Computed values

We ran rev-vdW-DF2 on Mo_5 on the (101) face of α-cristobalite SiO2, single silanol number 4.9 OH/nm² (most favorable adsorption geometry found, cluster unreacted with the surface) (remark: the same calculation in r2SCAN+rVV10 missed its lab check; may include a change of the surface itself; rests on an intact structure that is metastable against reacting with the surface) and found that its E_b = [n E_adatom/slab − E_cluster/slab − (n − 1) E_slab]/n is 3.38 eV, its E_form per atom (vs. bulk metal) is 3.04 eV, its binding energy per atom relative to free atoms (positive = bound) is 3.72 eV and its reaction energy for dissociation into adsorbed fragments of 3 and 2 atoms is 4.47 eV.
When a 6-atom Ti cluster on bare α-Al2O3(0001) (lowest form found, unreacted with the surface) is calculated with HSE06+D3(BJ)//r2SCAN+rVV10 (remark: the same calculation in r2SCAN+rVV10 missed its lab check; the program warned about an electronic state; the flat form isn't level), the E_b = [n E_adatom/slab − E_cluster/slab − (n − 1) E_slab]/n is 0.48 eV, the binding energy per atom relative to free atoms (positive = bound) is 3.85 eV and the reaction energy for dissociation into adsorbed fragments of 4 and 2 atoms is 0.79 eV.